DFT results

- trigonal WMoS$_2$Se$_2$ (space group P3m1), -2.4% biaxial strain parallel to (0001): rev-vdW-DF2 energy relative to the unstrained cell 18.06 meV/atom, mean in-plane stress, positive in tension -6.468 GPa
- Hf2Mo3N5 (space group R-3m): PET-OMAD-S (machine-learned potential) volume 10 Å³ per atom
- tetragonal Fe$_4$NiBi$_2$ (space group I4/mcm): DFT-PBE largest spin moment on one atom 2.650 μB
- trigonal Cd$_2$SeTe (space group P3m1), +3% biaxial strain parallel to (0001): PBE0@PBE calculated smallest direct gap 1.505 eV